Formula; Case; Theory; Remark; ΔE_rxn (species adsorbed separately) [eV]
reaction Al(N(CH3)2)2(hfac)* → Al(N(CH3)2)2* + hfac* on Al/Cu-terminated η2-CuAl(001) (axes b < c < a); hfac: hexafluoroacetylacetonate; optB88-vdW//rev-vdW-DF2; this method puts whole depositions too far uphill; 0.20